First-principles data

crystal & case & theory & remark & electronic reaction energy [eV] & reaction free energy with each gas at 1 bar (200 °C) [eV] & reaction free energy with each gas at 1 bar (300 °C) [eV] & reaction free energy with each gas at 1 bar (400 °C) [eV] \\
\hline
reaction Ni(EtCp)2(g) + Al(CH3)3(g) + 1/2 H2(g) → NiAl(s) + 2 cyclo[C(CHCH3)CHCHCHCH](g) + 3 CH4(g) & - & rev-vdW-DF2 & this method missed its lab check, putting depositions too far uphill & -1.89 & -3.33 & -3.62 & -3.90 \\
reaction 3 HfCl4(g) + 9/2 N2H4(g) → Hf3N4(s) + 3/2 N2(g) + 12 HCl(g) + 2 NH3(g) & - & rev-vdW-DF2 & this method missed its lab check, putting depositions too far uphill & 2.03 & -4.01 & -4.95 & -5.92 \\
Mo(s) formation from MoO$_2$F$_2$(g) and 3 CH$_3$OH(g) with 3 HCHO(g), 2 H$_2$O(g) and 2 HF(g) as by-products & - & optB88-vdW//rev-vdW-DF2 & this method missed its lab check, putting depositions too far uphill & 4.12 & 1.88 & 1.48 & 1.08 \\
reaction Rh(hfac)(CO)2(g) + 9/2 H2(g) + 3/2 O2(g) → Rh(s) + CF3CHO(g) + CO2(g) + 3 CO(g) + CH4(g) + H2O(g) + 3 HF(g) & hfac: hexafluoroacetylacetonate & r²SCAN+rVV10//rev-vdW-DF2 & this method missed its lab check, putting depositions too far uphill & -6.16 & -8.42 & -8.98 & -9.53 \\
reaction Ru(C6H6)(tmm)(g) + 10 HCHO(g) → Ru(s) + 5 C2H2(g) + 10 CO(g) + 11 H2(g) & tmm: trimethylenemethane & optB88-vdW//rev-vdW-DF2 & this method missed its lab check, putting depositions too far uphill & 13.63 & 1.40 & -0.66 & -2.74 \\
deposition of TiSi$_2$(s) from TiBr$_4$(g) and 2 SiH$_3$Cl(g), releasing 4 HBr(g) and 2 HCl(g) & - & r²SCAN+rVV10//rev-vdW-DF2 & this method missed its lab check, putting depositions too far uphill & 4.71 & 2.90 & 2.55 & 2.21 \\